Computed values

Compound & Case & Method & Remark & Mean Bader charge of H2O bound to no cations (at the polarization's negative face) [e] & Average length of the bond from H$_2$O to its 1 coordinating metal ion at the negative polar termination [Å] & Bader charge averaged over H$_2$O species bonded to 1 cation at the surface with negative bound charge [e] \\
\hline
free-standing (101) slab of polar orthorhombic (Pca21) ZrO$_2$ with 8 cation layers & polar c axis, coverage of 4 H$_2$O per 37 Å² on each face & r2SCAN+rVV10 & not checked against measurements; it may have no barrier to the lower form; only metastable & 0.00 & 2.27 & -0.02 \\